zinc cluster (n = 2) on a bare GaAs(110) substrate, most stable configuration found, no reaction with the surface by rev-vdW-DF2 (remark: the same calculation in r2SCAN+rVV10 missed its lab check) → E_b/n relative to isolated adatoms (positive = attractive) -0.05 eV, dissociation energy for loss of one atom as an isolated adatom -0.09 eV, excess energy per atom relative to the bulk metal 0.48 eV, cohesive energy per atom of the adsorbed cluster, including its bonding to the surface, vs. free atoms (positive = bound) 0.63 eV
Al2O3 on In-terminated InP(001), P atom (bonded to 4 In at 2.60 to 2.69 Å; 2.6 Å from the defect's centre; 1.6 Å into the InP from the interface) at an In dangling bond (backed by two P and one O) (charge +1; 0.6 Å into the InP from the interface) in a stack by HSE06 (remark: one small model of the interface; the defect has rebonded away from its first site) → q_P (IAO, ground state) -0.34 e
4H-SiC (P6₃mc), scandium–phosphorus complex (ScSi–PC), on the quasi-cubic site of C and the quasi-cubic site of Si, net spin 1 μB at charge +1 and 0 μB at charge 0 by HISS → generalized coordinate change ΔQ, charge states +1/0 0.98 amu^½ Å, largest atom displacement on changing charge state, +1/0 0.11 Å
diamond(111), with one H on each top C atom, ordered monolayer of the alkyne C14H26 (C-H* + R-C≡CH → C-CH=CHR*, R = dodecyl), 5.21 molecules per nm², 2 per cell by rev-vdW-DF2 (remark: this kind of calculation missed its lab check; such tilts were far too large) → mean polar angle of the tail axes w.r.t. the surface normal 26 deg
amorphous InGaO_x (In/Ga = 3/1), O atom (bonded to 4 In; 2.47 Å from the defect) at an O vacancy with one H 2.3 Å away (charge -1; as H on metal; the missing O was bonded to 3 In; the metals nearest to the vacant site are In at 1.3 Å, In at 2.0 Å, In at 2.5 Å, In at 3.7 Å and In at 3.8 Å) by LAK on r2SCAN geometries (remark: such values missed their lab check; a learned potential made the glass; the structure isn't a minimum in HSE06; it may ionize in a larger cell; metals trap two of the electrons, and in HSE06 such forms are almost never as stable as charge +1) → oxygen-17 quadrupolar coupling C_Q 2.35 MHz
β-Ga₂O₃, hydrogen–hafnium complex (Hᵢ–Hf_Ga), charge 0, on the Ga site with 6 O at 1.94 to 2.07 Å, atom: Hf with 1 H at 2.04 Å and 6 O at 2.04 to 2.26 Å, part of the defect by PBEsol ΔSCF on r2SCAN geometries (remark: such values missed their lab check, which had only other elements; the frozen core may make Hf's shifts 10 to 20% too large) → Hf 4f core-level shift with respect to Hf_Ga in the +1 charge state -0.68 eV
Zn_2 cluster on the clean distorted cubic TaN(100) surface, most stable configuration found, no reaction with the surface by RPBE (remark: the same calculation in r2SCAN+rVV10 missed its lab check; a soft, vacancy-free slab, unlike the real crystal) → E_b/n relative to isolated adatoms (positive = attractive) 0.11 eV, dissociation energy for loss of one atom as an isolated adatom 0.21 eV, excess energy per atom relative to the bulk metal 0.48 eV, cohesive energy per atom of the adsorbed cluster, including its bonding to the surface, vs. free atoms (positive = bound) 0.26 eV
amorphous In-Zn oxide (In:Zn = 1:1), O atom (bonded to 3 In and 1 Zn; 3.60 Å from the defect) at an O vacancy (charge 0; the missing O was bonded to 3 In; nearest metals In at 2.0 Å, In at 2.3 Å, In at 2.6 Å, Zn at 3.2 Å and Zn at 3.3 Å) by r2SCAN (remark: not checked against measurements; a learned potential made the glass; it may ionize in a larger cell; with the core hole its sign may differ) → O 1s BE shift (initial state only) vs. mean O BE of the defect-free film 0.44 eV, initial-state oxygen 1s core-electron binding energy minus that of the same atom without the defect -0.04 eV
amorphous GaZnO_x (Ga/Zn = 1/5), Zn atom (neighbours O at 1.90, 1.91 and 1.98 Å; nearest metal Zn at 3.03 Å; 3.19 Å from the defect) at interstitial H (charge +1; as a hydroxyl; nearest metals Zn at 2.5 Å, Zn at 2.6 Å, Zn at 2.6 Å, Zn at 2.7 Å and Zn at 2.7 Å) by LAK on r2SCAN geometries (remark: such values missed their lab check; a learned potential made the glass; includes a lasting rearrangement of the glass) → electric quadrupole interaction constant C_Q(⁶⁷Zn) 50.6 MHz, asymmetry parameter η of the electric field gradient tensor 0.20
CH₃CH(CH₃)OH* dissociation to CH₃C(CH₃)OH* and H* on Ru(0001) with 1.9 preadsorbed methylcyclopentadienyl groups per nm², surface cell area 1.59 nm² by RPBE//rev-vdW-DF2 (remark: the reactant is unbound in this method, so this means little) → activation barrier relative to the adsorbed reactant 1.31 eV
amorphous InZnO_x (In/Zn = 5/1), O atom (of those within 4 Å) whose 1s level changes most at an O vacancy holding one H (charge +1) by HSE06 on r2SCAN geometries (remark: such values missed their lab check; a learned potential made the glass; some sites include a lasting rearrangement of the glass) → mean absolute nuclear quadrupole coupling constant C_Q of oxygen-17 across 21 sites 3.06 MHz, smallest absolute ¹⁷O NQCC (C_Q) of 21 oxygen sites 1.23 MHz, largest absolute ¹⁷O quadrupole coupling constant C_Q among 21 sites 6.07 MHz, site-to-site variation in the absolute ¹⁷O quadrupole coupling constant C_Q (1σ, 21 sites) 1.47 MHz, ¹⁷O C_Q magnitude (mean of the 8 sites with 3 In and 1 Zn neighbors) 3.34 MHz, ¹⁷O NQCC magnitude abs(C_Q), averaged over the 9 sites where it is bonded to 4 In 2.07 MHz
gas-phase reaction of MoCl₄ with H₂S giving the oxidative-addition product MoH(SH)Cl₄ by PW6B95-D3(BJ)//ωB97X-D3(BJ) (remark: the same calculation in ωB97M-V missed its lab check on transition metals' reaction enthalpies; a species has a lower, rearranged form; the bond is only partly broken in the product) → ΔH of reaction at 298 K 105.6 kJ/mol
HfZrO₄ (Pc), tungsten–carbon complex (WHf–CO), polar orthorhombic phase, Hf and Zr in alternate (001) planes, charge -1, at a 3-fold site of O, C1 symmetry, atom: the defect's C, with 1 W, 2 Zr and 1 O as neighbours by r2SCAN → ω_E (stiffest axis, all other atoms clamped) 998 cm-1, single-atom vibrational frequency along the axis of intermediate stiffness with all other atoms frozen 677 cm-1, lowest principal Einstein frequency of the atom with the rest of the lattice held fixed 356 cm-1
Al₂O₃ layer on the (001) surface of germanium, Al atom (bonded to 5 O at 1.79 to 1.98 Å; 3.4 Å from the defect's centre; 2.9 Å into the amorphous Al2O3 from the interface) at a Ge dangling bond (backed by three Ge) (charge +1; 0.3 Å into the Ge from the interface) in a stack by PBEsol ΔSCF on HSE06 geometries (remark: atoms' shifts narrowly missed their lab check; one small model of the interface; includes a wider rearrangement of the stack; the frozen core made Al's shifts 12% off in test molecules) → ΔE_B(Al 2p) referenced to the average line position inside the a-Al₂O₃ layer without the defect 0.45 eV, initial-state contribution to the Al 2p core-level shift relative to the mean line position inside defect-free amorphous Al₂O₃ 0.72 eV, core-hole screening part of the aluminum 2p XPS peak shift from the mean position inside the defect-free amorphous Al₂O₃ layer -0.27 eV
InGaZnO₄ (R3m) containing 1.4×10²¹ cm⁻³ of I_O defects (2.78% of O sites), Ga and Zn on distinct layers, neutral supercell dopants, site coordinated by 1 Ga + 3 Zn, host r2SCAN lattice constants, SOC neglected by HSE06 on r2SCAN geometries (remark: this method missed its lab check) → Moss–Burstein shift from rigid-band filling of the pure host to the same electron concentration 1.341 eV, optical mass for the same number of electrons added to the frozen bands of the undoped host 0.455 m₀, unscreened free-carrier plasma energy from rigid filling of the undoped host's conduction bands to the same electron concentration 2.03 eV
rutile SnO₂ (P4₂/mnm), palladium at the tin position (PdSn), charge -1, spin 1/2, about C2h symmetry, nucleus: O with 2 Sn at 1.99 to 2.00 Å and 1 Pd at 2.19 Å, 2.19 Å from the atom with the most spin, mean of 2 alike by r2SCAN on HSE06 geometries → C_Q(¹⁷O) 6.44 MHz, Voronoi spin population of the atom 0.128 electrons
Ta2N (P-3m1) by RPBE on rescaled r2SCAN geometries → Fermi-level density of states D(E_F) of the bulk crystal 0.400 states/(eV atom)
hexagonal GaN, zinc–tin complex (ZnGa–SnGa), charge 0, atom: Zn with 4 N at 2.00 to 2.04 Å, part of the defect by HSE06 ΔSCF on r2SCAN geometries (remark: such values missed their lab check, which had only other elements) → Zn 2p core-level shift with respect to Zn_Ga in the -1 charge state 0.48 eV
alpha-Ge, nitrogen–boron complex (NGe–BGe), net magnetization 2 μB (q = -2), 1 μB (q = -3) by HSE06 (remark: one charge is never the lowest (negative U); the spin is unsure; a lower electronic state was found; it has rearranged away from the named sites; the pair isn't bound at some charges; such energies were too low in their lab check) → vertical photoionization energy for electron emission from charge state -3 0.35 eV, vertical photoluminescence energy for hole capture at charge -3 0.44 eV, Franck-Condon photoionization energy for hole release from charge -2 0.78 eV
Mg in place of Cu at a Σ5 symmetric tilt grain boundary in FCC Cu (boundary plane (210), tilt axis [001]), uniaxial tensile strain along the GB normal at 0 K with fixed transverse dimensions, one magnesium atom per 0.14 nm² of GB, bicrystal of 30 sites, 3.6 Å wide at its narrowest, 12 Å between GBs, strain measured from the undoped bicrystal's length by r2SCAN → most-elongated Cu-Cu bond distance at the stress peak 3.64 Å, largest pore radius at the highest stress, measured to nuclear positions 2.4 Å, largest shear offset between neighbouring atoms at the highest stress 0.1 Å
Ni_P in single-layer phosphorene without substrate by HSE06 (remark: such sites, shapes and spins missed their lab check) → total spin magnetization for charge state +1 0.0 Bohr magnetons, d_min(Ni–P) in charge state +1 2.11 Å, Ni Bader charge, charge state +1 0.15 e, total spin magnetization for charge state 0 1 Bohr magnetons, d_min(Ni–P) in charge state 0 2.20 Å, Ni Bader charge, charge state 0 0.33 e
amorphous InGaO_x (In/Ga = 1/1), O atom (bonded to 2 In and 1 Ga; 3.88 Å from the defect) at an O vacancy (charge 0; the missing O was bonded to 3 Ga; nearest metals Ga at 1.4 Å, Ga at 1.9 Å, Ga at 2.3 Å, In at 3.4 Å and Ga at 3.7 Å) by r2SCAN (remark: such values missed their lab check; a learned potential made the glass) → oxygen-17 quadrupolar coupling C_Q 6.12 MHz, asymmetry parameter η of the electric field gradient tensor 0.45
an α-In2Se3-type monolayer of Al2S2Se (S-Al-S-Al-Se from the bottom), relaxed from a polar start, fourfold metal below and sixfold above by r2SCAN (remark: not checked against measurements) → valence band maximum with respect to the top-surface vacuum level -6.640 eV, CB edge position vs. top vacuum level -5.083 eV
amorphous InZnO_x (In/Zn = 1/2), O atom (bonded to 3 In and 1 Zn; 2.76 Å from the defect) at interstitial H (charge -1; as H on metal; nearest metals Zn at 1.6 Å, Zn at 1.8 Å, Zn at 2.5 Å, In at 2.9 Å and Zn at 3.3 Å) by r2SCAN (remark: not checked against measurements; a learned potential made the glass; usually not the lowest form at this charge; without the cell's charged background, about 0.2 eV higher per unit of positive charge; with the core hole its sign may differ) → O 1s BE shift (initial state only) vs. mean O BE of the defect-free film 0.08 eV, initial-state oxygen 1s core-electron binding energy minus that of the same atom without the defect 0.14 eV